Calculations on the reaction Si-O + HCl → Si-Cl + H-O of one molecule with one Si-O bond in organosilicate glass (SiCOH) with two methyl groups to three Si (modelled as Si27C18O45H54) (at one 1.63 Å bond picked for a low transition state, with the attacked Si bonded to 3 O and 1 C, and the leaving O to 2 Si at an angle of 140° to the bond, in the product) with r2SCAN+rVV10 (remark: the glass is a bond-switching model) yield a distance from the attacked Si to the leaving O of 4.06 Å, a distance from the attacked Si to the molecule's Cl of 2.05 Å, a distance from the molecule's Cl to the transferred H of 2.88 Å and a distance from the leaving O to the transferred H of 0.97 Å.